Simulation summary

With DFT (LDA), we obtain for neutral interstitial hydrogen (H_{i}) in Au4Cu [C2/m, no. 12] (Au-rich limit, 30-atom supercell) (remark: doubtful: it includes the strain energy of another functional's geometry) a ΔEf of 0.2 eV.